{"formula": "Ag4Cu4Ir", "sg": "I4/mmm", "xc": "PET-OMat-S (machine-learned potential)", "remark": "without LO-TO splitting", "maximum zone-center phonon frequency (no LO-TO splitting) [cm-1]": 202}
{"formula": "CoGa2MgRh4", "sg": "P4/mmm", "case": "[001], [110] shear strain component = +2.4%", "xc": "r2SCAN", "average DOS within approximately ±0.2 eV of the Fermi level [states/eV per atom]": 0.269, "spin polarization ratio near the Fermi energy [%]": -20.91, "largest single-site spin moment (m_max) [μ_B]": 2.294, "stress in shear [GPa]": 2.657}
{"formula": "Mo2NZn", "sg": "P63/mmc", "xc": "MS0", "E_form [eV/atom]": -0.06}
{"formula": "La3LuRu4Sn2", "sg": "Amm2", "case": "at the lattice parameters of La3LuNi4Sn2", "xc": "PBEsol", "average nearest-neighbor distance [Å]": 2.705, "mean first-shell distance at the Ru site [Å]": 2.838}
{"formula": "HfTiMoS6", "sg": "R3", "xc": "mBEEF", "average DOS within approximately ±0.2 eV of the Fermi level [states/eV per atom]": 0.319, "spin polarization ratio near the Fermi energy [%]": 99.73, "largest single-site spin moment (m_max) [μ_B]": 1.630}
{"formula": "S2Sb2Se", "sg": "Immm", "xc": "LDA", "frequency of the lowest Γ-point optical mode (negative values denote imaginary frequencies) [cm-1]": -57.08}
{"formula": "Ag2Co2Cu", "sg": "R3m", "xc": "MACE-MPA-0 (machine-learned potential)", "E_form [eV/atom]": 0.36}
{"formula": "CdCoRhTi", "sg": "I-4m2", "case": "at the lattice parameters of TiRhCoIn", "xc": "HISS", "average DOS within approximately ±0.4 eV of the Fermi level [states/eV per atom]": 0.164}